Lithium at an interstitial site in vanadia (V₂O₅) [Cc] was studied in r²SCAN with HSE06 band edges (remark: further charges may be stable), where its transition level above valence band (+1/0) equals 2.62 eV and its transition level below conduction band (+1/0) equals 0.36 eV.